Calculated properties

Within PBE, TiCrV$_{2}$O$_{8}$ [C2/m] is found to have an average nearest-neighbor distance around Cr (CN = 6) of 2.007 Å and an average nearest-neighbor distance around Ti (CN = 6) of 2.008 Å.
W$_{4}$CrMoN$_{6}$ [P1] was studied in PBE, where its average nearest-neighbor distance around Cr (CN = 6) equals 2.206 Å.